Computed values

[r²SCAN+rVV10] freestanding HfO₂ membrane with (211) faces and 5 cation layers, derived from the antipolar orthorhombic Pbca polymorph, indexed on a 10.0 × 5.2 × 5.0 Å cell, with 4 H2O taken up on each face per 89 Å² cell (remark: not checked against measurements; sensitive to the arrangement of H): mean bond distance of OH bridging 2 cations on the side with the higher vacuum level = 2.19 Å, average Bader charge of OH bonded to 2 cations on the surface with the higher vacuum level = -0.69 e, avg. bond length of H₂O bound to 1 cation (higher-E_vac face) = 2.28 Å, mean q_Bader of H₂O bound to 1 cation (face with higher E_vac) = 0.03 e
[r²SCAN+rVV10] vacuum-separated Hf₀.₅Zr₀.₅O₂ (111) slab containing 5 cation planes and constructed from the non-centrosymmetric orthorhombic structure (space group Pca2_1), polar axis c, Hf and Zr in alternate planes, at -1.5% biaxial strain, with 1 × (OH⁻ added on the positive face and H⁺ added on the negative face) per 44 Å² cell (remark: not checked against measurements): mean bond distance to the cations for 2-coordinate OH on the positively polarised face = 2.24 Å, average Bader charge of OH coordinated to 2 cations on the positively polarized surface = -0.69 e
[r²SCAN+rVV10] vacuum-separated ZrO₂ (001) slab containing 12 cation planes and constructed from the non-centrosymmetric orthorhombic structure (space group Pca2_1), polar axis c, with 2 H2O taken up on each face and 1 × (H⁺ taken off on the positive face and H⁺ added on the negative face) per 27 Å² cell (remark: not checked against measurements): ⟨d(M–OH)⟩ for μ_2-OH on the P− face = 2.20 Å, mean atoms-in-molecules (AIM) charge of OH shared by 2 cations on the negatively poled face = -0.69 e, mean metal–H₂O distance for H₂O bonded to 1 metal atom at the negative polar face = 2.28 Å, Bader charge averaged over H₂O species bonded to 1 cation at the surface with negative bound charge = -0.02 e